First-principles data

When a 2D sheet of LiAlCl4 (at the lattice parameters of LiGaCl4) is calculated with r²SCAN, the valence band maximum below the vacuum level is 8.14 eV. We ran r²SCAN on a 2D sheet of GeSb2Se2Te2 (remark: doubtful) and found that its valence band maximum below the vacuum level is 5.35 eV. When a sheet of CdBr2 (on the lattice of CdCl2) is calculated with LDA, the valence band maximum below the vacuum level is 7.16 eV. When a 2D sheet of MgI2 is calculated with PBEsol, the valence band maximum below the vacuum level is 6.32 eV. We ran r²SCAN on a 2D sheet of Ba5SnO6 (remark: doubtful) and found that its valence band maximum below the vacuum level is 1.41 eV. We ran optB86b-vdW on a sheet of AsSbSe2Te (remark: doubtful) and found that its valence band maximum below the vacuum level is 5.65 eV. We ran PBEsol on a 2D sheet of In2GaSe3 (uniaxial strain εxx = -1%, x ∥ shortest lattice vector) and found that its valence band maximum below the vacuum level is 5.87 eV. We ran optB88-vdW on a 2D sheet of HfSn2S5Se (biaxially strained in plane by +1.5%) (remark: doubtful) and found that its valence band maximum below the vacuum level is 6.91 eV. When a 2D sheet of Hf2ZrS2Se4 (+2.25% in-plane uniaxial strain perpendicular to the shortest lattice vector) is calculated with r2SCAN+rVV10 (remark: doubtful), the valence band maximum below the vacuum level is 6.13 eV. When a 2D sheet of MoS2 (biaxially strained in plane by +4%) is calculated with HSE06, the valence band maximum below the vacuum level is 6.16 eV. We ran PBEsol on a 2D sheet of MgCdBr4 and found that its valence band maximum below the vacuum level is 7.14 eV. We ran HSE06@PBE on a 2D sheet of InS (+0.75% in-plane uniaxial strain perpendicular to the shortest lattice vector) and found that its valence band maximum below the vacuum level is 6.84 eV.